C18H12N6NiS4 in #2, at 3 GPa
functional: r²SCAN+D3(BJ)
calculated bandgap energy: 1.13 eV

Ni3Pb in Pm-3m, on the lattice of Pd3Pb
functional: AM05
calculated bandgap energy: 0.00 eV